DFT results

According to r²SCAN, NiCuSn2 (space group Pmma, #51) has a spectral extent of optical hyperbolicity of 0.00 eV and a mean imaginary dielectric constant ε₂ due to interband transitions at wavelengths of 800 to 2500 nm of 52.

According to r²SCAN, Sr8Ga2P (space group C2/m, #12) has a mass per unit volume of 3.03 g/cm³.